Calculated properties

Formula	Space group	System	Functional	Remark	Substitution energy E$_{sub}$ [eV]
Zr$_3$Pd$_4$	R-3, no. 148	lithium replacing palladium (Li$_{\mathrm{Pd}}$) (site 2 of 3), on 1 of 16 sublattice sites	BEEF-vdW	-	1.06
Bi$_4$As$_3$	R-3m, no. 166	lead replacing bismuth (Pb$_{\mathrm{Bi}}$) (3-fold site), on 1 of 16 sublattice sites	PBEsol	-	-0.12
FeSi-type PdAl	-	cobalt replacing palladium (Co$_{\mathrm{Pd}}$), on 1 of 16 sublattice sites	PBEsol	-	1.26
scandium sulfide Sc₂S₃	Fddd, #70	substitutional Na impurity at the Sc site (site 1 of 2), 1/16 substitution	r2SCAN+D3(BJ)	doubtful: it includes the strain energy of another functional's geometry	5.92
chalcopyrite CdSnP$_2$	-	molybdenum replacing tin (Mo$_{\mathrm{Sn}}$), on 1 of 8 sublattice sites	r2SCAN	-	0.95
InGa5P6	Pmm2	Zn substituting for Ga (site 3 of 3), 1 in 10	LDA	doubtful: it includes the strain energy of another functional's geometry	0.86
ZnSiO$_3$ ilmenite	-	sodium replacing zinc (Na$_{\mathrm{Zn}}$), on 1 of 8 sublattice sites	r2SCAN+D3(BJ)-ATM	-	1.73
MgCdZn2Te4	P3m1	Se substituting for Te (next to 4 Zn), 1 in 16	BEEF-vdW	-	-0.22
Ru$_5$Pt$_4$	I4/mmm, no. 139	gold replacing platinum (Au$_{\mathrm{Pt}}$), on 1 of 12 sublattice sites	PBEsol	-	0.95
ScInTe$_2$	R3m, no. 160	antimony replacing tellurium (Sb$_{\mathrm{Te}}$) (site 1 of 2), on 1 of 14 sublattice sites	r2SCAN	-	1.24
α-Ta$_2$C	-	lanthanum replacing tantalum (La$_{\mathrm{Ta}}$), on 1 of 18 sublattice sites	HSE06	-	5.11
TaSi$_2$	P3$_2$12, no. 153	molybdenum replacing tantalum (Mo$_{\mathrm{Ta}}$), on 1 of 9 sublattice sites	SCAN+rVV10	doubtful: it includes the strain energy of another functional's geometry	0.09
Zn$_3$Ta$_2$O$_8$	C2/c, no. 15	bromine replacing oxygen (Br$_{\mathrm{O}}$) (site 3 of 4), on 1 of 16 sublattice sites	r2SCAN	-	5.28
ScInGe2O7	C2	Y substituting for Sc, 1 in 4	r2SCAN	-	-0.43
WV$_2$O$_6$	P4$_2$/mnm, no. 136	tin replacing vanadium (Sn$_{\mathrm{V}}$), on 1 of 8 sublattice sites	LDA	doubtful: it includes the strain energy of another functional's geometry	3.34
Fe$_2$Co$_3$Ge	P-3m1, no. 164	nickel replacing iron (Ni$_{\mathrm{Fe}}$) (site 2 of 3), on 1 of 12 sublattice sites	mBEEF	doubtful: it includes the strain energy of another functional's geometry	0.64